[HSE06] V_C near the interface of SiO2 on the 4H polytype of SiC, (11-20) face, on the 4H-SiC side, 5.3 Å from interface 1, site with 4 Si nearest neighbors (remark: one site in one model): total spin moment in charge state -1 = 1 Bohr magnetons, shortest Si–Si internuclear distance across the vacancy with defect charge q = -1 = 2.55 Å, Hirshfeld spin population of the most spin-polarized atom, Si, charge state -1 = 0.18 Bohr magnetons
[optB88-vdW//rev-vdW-DF2] decomposition of surface-bound CHC(O)CCHO to surface-bound CHCC(CH)O and oxygen adatom on Ir(100) (remark: the same calculation in rev-vdW-DF2 missed its lab check; the barrier may be too low, as DFT didn't follow the whole path): intrinsic activation energy of the surface step, from the adsorbed reactant = 1.06 eV
[optB86b-vdW] monolayer HfS2 on a polar monolayer of CuBiP2S6, √3×√3 on 1×1 cells, rotated by 30°, the polar layer strained to fit, the polar layer's dipole towards HfS2, which lies on its side with the Cu (remark: not checked against measurements): VB edge position relative to E_vac on the upper side = -6.054 eV, conduction band minimum relative to the top vacuum level = -5.315 eV
[HSE06] wurtzite beryllium oxide (P63mc, #186), B dopant on a Be site (B(Be)), total spin moment of 0 μB in the +1 charge state and 1 μB in the 0 charge state (remark: one charge is never the lowest (negative U); from an extrapolated curve; such values missed their lab check): ΔE_rel at q = 0, initial geometry q = +1 = 3.48 eV
[r2SCAN] hexagonal TaN (tantalum nitride) (P-62m, #189), S trapped at a vacancy of Ta, most stable of the nonequivalent Ta vacancy sites, S with 1 Ta and 3 N neighbors (remark: not checked against measurements; the small cell strains the interstitial, raising its energy; includes the vacancy's move to another kind of site): interstitial S–vacancy binding energy without zero-point correction (positive = attractive) = 2.12 eV, ZPE-corrected binding energy of interstitial sulfur to the vacancy (positive for attraction) = 2.16 eV
[rev-vdW-DF2//r2SCAN+rVV10] H-covered Si(111) with one adatom bound to each topmost Si, etch step (*Si)3SiH + NF2(g) → (*Si)3Si• + NHF2(g) (NF2• taking H), cell area 1.15 nm² (remark: r2SCAN+rVV10 missed its lab check on barriers; semilocal DFT tends to lower or remove radicals' barriers): ΔE‡ relative to the adsorbed reactants = 0.27 eV, E(TS) − E(separated reactants) = 0.17 eV, transition-state energy relative to the adsorbed products = 0.25 eV, ΔE_overall (maximum of later-state minus earlier-state energy, incl. desorption) = 0.27 eV
[HISS] monoclinic InGaZnO4 (IGZO) (P2/m, #10), Si–vacancy complex (Si(Ga)–V(In)), ordered cation arrangement, at the In site with 6 O nearest neighbours, mean distance 2.19 Å, net magnetization 2 μB in charge state 0 and 1 μB in charge state -1 (remark: one charge is never the lowest (negative U); the same atoms are lower as another defect; such values missed their lab check): ΔE_rel at q = 0, initial geometry q = -1 = 1.27 eV, Huang–Rhys factor S for relaxation in charge state 0 from the geometry of charge state -1 = 39, effective mode energy in charge state 0, one-dimensional 0/-1 configuration coordinate = 29 meV, ΔE_rel at q = -1, initial geometry q = 0 = 1.37 eV, Huang–Rhys factor S for relaxation in charge state -1 from the geometry of charge state 0 = 37, effective mode energy in charge state -1, one-dimensional 0/-1 configuration coordinate = 33 meV
[RPBE at r2SCAN's lattice] monoclinic zirconia (P21/c, #14), Li dopant on a Zr site (Li(Zr)), q = -3, point group C1: minimum Li-O bond distance at the defect site = 1.960 Å
[r2SCAN+rVV10//rev-vdW-DF2] chd adsorbed on Ru(0001) precovered with 0.6 cymene per nm², 1.59 nm² cell, chd: 1,3-cyclohexadiene, cymene: p-cymene (remark: the same calculation in rev-vdW-DF2 missed its lab check on clean surfaces; the clean surface's cell may differ in width): change in adsorbate binding energy from the clean surface (positive = weakened, negative = strengthened) = 0.36 eV
[rev-vdW-DF2] bare m-HfO2(-111), band of the antisymmetric N-C stretch of CH3 bonded to N (mixed with the rock of CH3 bonded to N; one mode per cell) at the reacting site after the step SiMe3(NMe2) → SiMe3* + NMe2*, 1.3 nm² surface cell (remark: such values missed their lab check in r2SCAN+rVV10; the product may have lower forms): harm. freq. = 1012 cm⁻¹
[r2SCAN ΔSCF on r2SCAN+rVV10 geometries] clean Ti(0001), C atom (in C6H5CoO; bonded to O and Co, and to 3 Ti of the surface) of the adsorbed product of the step CoCp(CO)2 → Co(C5H5)(CO)* + CO*, surface coverage 0.84 nm⁻² (remark: not checked against measurements; the product may have lower forms): C 1s binding energy shift vs. C bound to O and Co in gaseous CpCo(CO)2 (adsorbate-free surface's work function added) = -4.33 eV, initial-state part of the C 1s shift (relative to C bonded to O and Co in gaseous CoCp(CO)2, after adding the adsorbate-free surface's work function) = -0.67 eV, final-state (screening) part of the C 1s shift (relative to C bonded to O and Co in gaseous CoCp(CO)2, after adding the adsorbate-free surface's work function) = -3.66 eV
[BEEF-vdW on rev-vdW-DF2 geometries] clean Ta(110), ordered monolayer of the thiol C11H24OS (R-SH → RS* + ½ H2, R = 11-hydroxyundecyl) (remark: not checked against measurements; a small difference, which magnifies errors): reaction energy per additional molecule as coverage goes from 3.72 to 4.35 nm⁻² (negative if favourable) = -3.7 eV, reaction energy per additional molecule as coverage goes from 4.35 to 5.21 nm⁻² (negative if favourable) = -1.2 eV
[rev-vdW-DF2] cyclo[CCHCHCHCH] adsorbed on Al-terminated γ-TiAl(110) precovered with 15.3 Al per nm², supercell area of 1.37 nm²: net QTAIM charge on the adsorbate = -1.57 e, adsorption-induced work function change = -0.19 eV, harmonic ν_max of the adsorbate = 3136 cm⁻¹
[r2SCAN+rVV10] SrTiO3 (amorphous), reaction Sr-O + H2 → Sr-H + H-O of one molecule with one Sr-O bond, one representative site: d(Sr–O) = 2.36 Å, attacked Sr neighbors 8 O, leaving O neighbors 1 Ti + 3 Sr, ∠Sr–O–X = 102°, 110°, 118° from this bond (remark: barely checked against measurements; a learned potential made the glass; other bonds change too; probably about 0.2 eV too low, to judge by coupled cluster on molecules; the search is unsure in glasses with a metal; reducing the cations instead may be far more favourable; the attacked bond doesn't fully break): E_TS (vs. free gas + empty glass) = 1.71 eV
[r2SCAN+rVV10] shorted capacitor of polar (Pca21) Hf0.5Zr0.5O2 (001) on Ti-ended TiN(111) and under Ta(110), 8 cation planes thick, ordered alloy, rock-salt TiN and bcc Ta strained to fit the film, abrupt single-domain model, polarization counted from cubic fluorite, polarized toward the top interface, planes counted from the interface that the polarization points away from (remark: not checked against measurements): LDOS at E_F (cation plane 7) = 0.013 per eV per cation, LDOS at E_F (cation plane 8) = 0.22 per eV per cation
[HSE06 on r2SCAN+rVV10 geometries] polar orthorhombic (Pca21) HfO2 with Y on 6.25% of the cation sites and V on 6.25% of the cation sites, stress-free, one quasi-random Hf28Y2V2O64 cell, uniform polarization reversal with the polar and spacer layers swapping roles (remark: another path to the same state is lower): calculated electronic band gap (at the transition state) = 3.57 eV
[r2SCAN+rVV10] amorphous Si3N4 with 4.3 NH2 and 4.3 NH per nm², etch step (*N)2(*NH)Si(OH) + H2O(g) → (*N)2Si(OH)2···*NH2 (H2O adding across the Si-N back bond (to *NH)), at the Si that starts bonded to O at 1.64, N at 1.71, N at 1.79 and N at 1.86 Å, 1.16 nm² cell (remark: its edge-sharing tetrahedra may be unusually reactive; one patch of a glass that a learned potential made; one site of one small amorphous model; other bonds change too; the surface is metastable, as it has a lower form): ΔZPE_rxn (separated reactants → product) = 0.16 eV
[B3LYP-D4/C-PCM] first saddle point for aqueous H2O2 cleaving the W-O bond of WO2(OH)-OWO2OH (cluster model for WO3), with the O-O bond of H2O2 unbroken, 3 further explicit waters, etchant at 1 mol/L, a path on which the metal first binds the new group; at this point: W-O forms: imaginary frequency magnitude = 96 cm⁻¹
[r2SCAN on HSE06 geometries] tetragonal HfSiO4 (hafnium silicate) (I41/amd, #141), Sc dopant on a Hf site (Sc(Hf)), charge +1, spin 1, about C1 symmetry, nucleus: O with 1 Si at 1.60 Å, 1 Hf at 2.19 Å and 1 Sc at 2.29 Å, 2.73 Å from the atom with the most spin (remark: a lower, rearranged state exists; the sign means little, as η is near 1): ¹⁷O NQCC = 2.69 MHz
[TASK] a regular N atom (as a self-trapping site) near the interface of SiO2 on Si3N4, 3.1 Å into the amorphous Si3N4 from interface 1, at a site bonded to 3 Si (remark: one site in one model; the same calculation in HSE06 missed its lab check): (0/-1) charge transition level above the VBM of amorphous Si3N4 = 2.92 eV
[ωB97M-V//ωB97X-D3(BJ)] gas-phase dissociative ionization e⁻ + PMe2(NEtMe) → PMe2⁺ + NEtMe + 2 e⁻ (remark: not checked against measurements): minimum energy thermochemically required for the reaction at 0 K = 10.73 eV
[r2SCAN] a-InZnO (In:Zn = 1:3), O atom (bonded to 1 In and 3 Zn; 3.44 Å from the defect) at interstitial H (charge -1; as a hydroxyl; nearest metals Zn at 2.3 Å, Zn at 2.4 Å, Zn at 2.5 Å, Zn at 2.5 Å and Zn at 2.5 Å) (remark: such values missed their lab check; a learned potential made the glass; it may ionize in a larger cell; metals trap two of the electrons, and in HSE06 such forms are almost never as stable as charge +1): ¹⁷O quadrupole coupling constant (C_Q) = -3.78 MHz, quadrupole asymmetry parameter η = 0.49
[r2SCAN+rVV10] (111)-oriented CoSi2 with a bare surface ending in the atomic planes Si, Co, Si, I atom (bonded to Co and Si of the surface) of reacted TiI4 (split into I3Ti (on Co and Si) and I (on Co and Si)), surface coverage 0.91 nm⁻² (remark: other products may be lower): distance from adsorbate I to the bonded surface Co atom = 2.66 Å, distance from adsorbate I to the bonded surface Si atom = 2.66 Å, Δz above the uppermost heavy atom of the adsorbate-free surface = 2.0 Å
[r2SCAN ΔSCF on HSE06 geometries] all-amorphous SiO2-on-InGaZnO4 stack, O atom (bonded to 1 W at 1.81 Å, 1 Ga at 1.91 Å and 1 In at 2.34 Å; bonded to the added W; 6.3 Å into the amorphous InGaZnO4 from the other interface) at W on Ga's site with added H (charge +4; 6.8 Å into the amorphous InGaZnO4 from the interface) in a stack (remark: atoms' shifts narrowly missed their lab check; one small model of the interface; includes a wider rearrangement of the stack; an unsure alignment): O 1s binding energy shift with respect to the same atom without the defect = 1.95 eV